Computed values

Pb2OF2 [P42/nmc], (110) surface | r2SCAN | semilocal electron affinity 3.05 eV | semilocal ionisation energy 6.44 eV
Rb$_2$Pt(BrO$_3$)$_6$ [R$\bar{3}$, no. 148] | HSE06 | calculated band gap 4.2 eV
Fe$_5$Ga$_3$Ge$_2$(310) [C2/m, no. 12] | r2SCAN | surface energy 0.8 J/m2
Co$_7$Pd$_{24}$Pb [Pm$\bar{3}$m, no. 221] | r2SCAN | energy of formation 0.0 eV/atom
Y20Si11Bi [Amm2] | r2SCAN | net moment 0.0 μB/atom
CdTi$_4$N$_3$ [P6$_3$/mmc, no. 194] | r2SCAN | phonon-limited resistivity at 300 K 48 μΩ cm
Sc$_4$BiS$_2$ [P6$_3$/mmc, no. 194] | r2SCAN+rVV10 | bulk modulus 82 GPa
NaScS$_2$(0001) [P6$_3$/mmc, no. 194] | r2SCAN | surface energy 0.6 J/m2
BiNb3O9 [P21/m], carriers: electrons | HSE06 with spin-orbit coupling where it matters, at 300 K | density-of-states mass of the electrons in HSE06 1.76 mₑ
ScHf$_5$N$_5$(010) [C2/m, no. 12] | r2SCAN | adsorption energy of H by r2SCAN -0.69 eV | adsorption energy of N by r2SCAN -4.00 eV | adsorption energy of H less that of N by r2SCAN 3.316 eV
HgZn$_2$Se$_3$ [Imm2, no. 44] | r2SCAN | net moment 0.0 μB/atom
Y$_3$Ni$_{19}$B$_{10}$ [C2/m, no. 12], interstitial He | r2SCAN | binding energy of one added He atom -2.32 eV | volume that one added He atom takes up 4.0 Å³ | change of the cell's net moment with one He atom added 0.00 μB
Ti$_7$Te [Fm$\bar{3}$m, no. 225] | r2SCAN | energy of formation -0.1 eV/atom
LaPd$_2$In(10$\bar{1}$3) [P6$_3$/mmc, no. 194] | RPBE | adsorption energy of whole N2 in RPBE -0.25 eV
Ra$_5$Si$_2$N$_6$ [P2$_1$2$_1$2$_1$, no. 19], K-on-Ra substitution | the study of a defect (r2SCAN, against HSE06's band edges, with one trapped carrier's self-interaction removed) | defect's formation energy in mid-gap, under the growth that favours it 1.28 eV
Nb$_2$Mn$_3$Al [P6$_3$/mmc, no. 194] | r2SCAN | bulk modulus 113 GPa